Ag3AuCu8Sn4 [Cm, no. 8]
functional: r²SCAN
density of electronic states g(E) within roughly 0.4 eV on either side of the Fermi level: 0.273 states/eV per atom